With r²SCAN, we obtain for a substitutional zinc impurity at the indium site in Y2ZrInC (yttrium zirconium indium carbide) (P4/mmm) (1 in 6) a lattice parameter a of 4.873 Å, a unit cell dimension c of 4.618 Å, an average distance from the impurity site to the 12 nearest atoms of 3.360 Å and a volume change per atom of -0.421 %.
Calculations on a substitutional lithium impurity at the magnesium site in MgSc2Au4Al intermetallic (R-3m) (1 in 4) with r²SCAN yield a lattice parameter a of 4.657 Å, a unit cell dimension c of 22.81 Å, an average distance from the impurity site to the 8 nearest atoms of 2.857 Å and a volume change per atom of -0.627 %.
Calculations on CoPt2Al4 intermetallic (R-3m) with r²SCAN yield a lattice parameter a of 4.169 Å and a unit cell dimension c of 20.31 Å.
With r²SCAN, we obtain for VW4Si10 (vanadium tungsten silicide) (Fmmm) a lattice parameter a of 4.519 Å, a cell parameter along the b axis of 7.798 Å, a unit cell dimension c of 22.57 Å, a ρ_calc of 8.911 g/cc, an average nearest-neighbor distance of 2.579 Å and a minimum interatomic distance of 2.553 Å.
Calculations on MgAg2GeSe4 (I-4) with GGA-PBEsol yield a lattice parameter a of 5.928 Å, a unit cell dimension c of 11.48 Å, a ρ_calc of 5.175 g/cc, an average nearest-neighbor distance of 2.466 Å and a minimum interatomic distance of 2.389 Å.
Calculations on Na2HgF4 (sodium mercury fluoride) (C2/m) with HSE yield a lattice parameter a of 12.24 Å, a cell parameter along the b axis of 3.418 Å, a unit cell dimension c of 5.712 Å, a ρ_calc of 5.021 g/cc, an average nearest-neighbor distance of 2.205 Å and a lattice angle β of the conventional cell of 116.8 degrees.
Calculations on a substitutional calcium impurity at the niobium site in cubic double perovskite strontium aluminum niobate (1 in 4) with r²SCAN yield a lattice parameter a of 7.882 Å, an average distance from the impurity site to the 6 nearest atoms of 2.172 Å and a volume change per atom of 3.633 %.
Calculations on Mg3Y3Rh2Zn intermetallic (P31m) with r²SCAN yield a lattice parameter a of 7.376 Å and a unit cell dimension c of 4.032 Å.
Calculations on a substitutional silver impurity at the zinc site in Ru2ZnAl3 intermetallic (P4/mmm) (1 in 4) with r²SCAN yield a lattice parameter a of 3.094 Å, a unit cell dimension c of 8.643 Å, an average distance from the impurity site to the 10 nearest atoms of 2.736 Å and a volume change per atom of 0.834 %.
With HSE06+D3, we obtain for a substitutional beryllium impurity at the sulfur site in GaS (gallium(II) sulfide) (R-3m) (1 in 14) a lattice parameter a of 3.570 Å, a unit cell dimension c of 23.92 Å, an average distance from the impurity site to the 3 nearest atoms of 2.175 Å and a volume change per atom of 0.350 %.
With r²SCAN, we obtain for a substitutional lead impurity at the silicon site (site 1 of 2) in Ti2SiMoC4 (P3m1) (1 in 6) a lattice parameter a of 3.281 Å, a unit cell dimension c of 21.64 Å, an average distance from the impurity site to the 4 nearest atoms of 2.444 Å and a volume change per atom of 2.387 %.
Calculations on Ga2Al4N3P3 (P3m1) with r²SCAN yield a lattice parameter a of 3.502 Å and a unit cell dimension c of 17.11 Å.
Calculations on Ni2AgCuIn2 intermetallic (P3m1) with r²SCAN yield a lattice parameter a of 4.363 Å, a unit cell dimension c of 5.500 Å, a ρ_calc of 9.495 g/cc, an average nearest-neighbor distance of 2.617 Å and a minimum interatomic distance of 2.554 Å.
Measurements on IrO2 (P42/mnm) find a = 4.49, c = 3.14 Å (rutile). Calculations on rutile iridium dioxide with r²SCAN yield a lattice parameter a of 4.507 Å and a unit cell dimension c of 3.178 Å.
Calculations on Ba2S (barium sulfide) (P4/nmm) with r²SCAN yield a lattice parameter a of 4.554 Å and a unit cell dimension c of 12.81 Å.
With r²SCAN, we obtain for Sn substituting for Nb (site 1 of 2) in Nb2WMo4 (R3m) (1 in 8) a lattice parameter a of 4.515 Å, a unit cell dimension c of 19.43 Å, an average distance from the impurity site to the 14 nearest atoms of 2.973 Å and a volume change per atom of 0.464 %.
With r²SCAN, we obtain for CsVSSe2 (P-1) a lattice parameter a of 6.078 Å, a cell parameter along the b axis of 7.523 Å, a unit cell dimension c of 7.999 Å, a ρ_calc of 4.134 g/cc, an average nearest-neighbor distance of 2.537 Å and a minimum interatomic distance of 2.214 Å.
With r²SCAN, we obtain for a substitutional potassium impurity at the cesium site (next to 1 Bi, 4 Cs, 3 Rb and 3 Sb) in Cs4Rb2SbBi (P-6m2) (1 in 16) a lattice parameter a of 6.485 Å, a unit cell dimension c of 11.93 Å, an average distance from the impurity site to the 11 nearest atoms of 4.146 Å and a volume change per atom of -0.812 %.
Calculations on CsCu3STe (Cm) with r²SCAN yield a lattice parameter a of 9.197 Å, a cell parameter along the b axis of 5.309 Å, a unit cell dimension c of 7.531 Å, a ρ_calc of 4.364 g/cc, an average nearest-neighbor distance of 2.445 Å and an average distance between Te and its 3 nearest neighbours of 2.463 Å.
With r²SCAN, we obtain for a substitutional molybdenum impurity at the chromium site in NbCrPt6 intermetallic (P4/mmm) (1 in 4) a lattice parameter a of 3.951 Å, a unit cell dimension c of 7.883 Å, an average distance from the impurity site to the 12 nearest atoms of 2.780 Å and a volume change per atom of 0.437 %.
With r²SCAN, we obtain for a substitutional silicon impurity at the carbon site (next to 3 Cr and 3 Hf) in Hf3CrAl2C2 (hafnium chromium aluminum carbide) (P3m1) (1 in 8) a lattice parameter a of 3.254 Å, a unit cell dimension c of 13.83 Å, an average distance from the impurity site to the 6 nearest atoms of 2.459 Å and a volume change per atom of 2.498 %.
With r²SCAN, we obtain for Ca3Pd4Bi2 intermetallic (C2/m) a lattice parameter a of 10.24 Å, a cell parameter along the b axis of 4.637 Å and a unit cell dimension c of 9.003 Å.
Calculations on Pb substituting for Al (site 3 of 4) in GaAl2N2P (P3m1) (1 in 16) with r²SCAN yield a lattice parameter a of 3.367 Å, a unit cell dimension c of 16.89 Å, an average distance from the impurity site to the 3 nearest atoms of 2.384 Å and a volume change per atom of 2.282 %.
Calculations on Ni2ZrGe2 (nickel zirconium germanide) (P4/nmm) with r²SCAN yield a lattice parameter a of 3.842 Å, a unit cell dimension c of 9.889 Å, a ρ_calc of 8.052 g/cc, an average nearest-neighbor distance of 2.424 Å and a minimum interatomic distance of 2.265 Å.
With r²SCAN, we obtain for HfZrAsP (P-3m1) a lattice parameter a of 3.736 Å and a unit cell dimension c of 12.63 Å.
Calculations on a substitutional iron impurity at the copper site in chalcopyrite copper aluminium diselenide (1 in 8) with r²SCAN yield a lattice parameter a of 5.603 Å, a unit cell dimension c of 11.05 Å, an average distance from the impurity site to the 4 nearest atoms of 2.443 Å and a volume change per atom of 0.435 %.
Calculations on a substitutional germanium impurity at the indium site (site 2 of 2) in InGaSb2 (indium gallium antimonide) (R3m) (1 in 8) with r²SCAN yield a lattice parameter a of 4.478 Å, a unit cell dimension c of 44.06 Å, an average distance from the impurity site to the 4 nearest atoms of 2.720 Å and a volume change per atom of -0.476 %.
With r²SCAN, we obtain for Li substituting for In in rock-salt InAs (Fm-3m) (1 in 16) a lattice parameter a of 5.674 Å, an average distance from the impurity site to the 6 nearest atoms of 2.922 Å and a volume change per atom of -0.529 %.
With GGA-PBEsol, we obtain for a substitutional manganese impurity at the nickel site (site 2 of 3) in Y2Ni4GeSb3 (C222) (1 in 12) a lattice parameter a of 5.997 Å, a cell parameter along the b axis of 6.010 Å, a unit cell dimension c of 9.984 Å, an average distance from the impurity site to the 4 nearest atoms of 2.557 Å and a volume change per atom of 0.729 %.
With r²SCAN, we obtain for V2Mn3Ru3 intermetallic (R3m) (remark: doubtful) a lattice parameter a of 4.241 Å and a unit cell dimension c of 20.77 Å.
With r²SCAN, we obtain for a substitutional boron impurity at the oxygen site (site 1 of 2) in hexagonal BaFeO3 (1 in 18) a lattice parameter a of 5.728 Å, a unit cell dimension c of 14.47 Å, an average distance from the impurity site to the 2 nearest atoms of 1.322 Å and a volume change per atom of 10.08 %.
With r²SCAN, we obtain for In substituting for B in CuBO2 (I-42d) (1 in 10) a lattice parameter a of 4.360 Å, a unit cell dimension c of 7.187 Å, an average distance from the impurity site to the 4 nearest atoms of 2.029 Å and a volume change per atom of 6.502 %.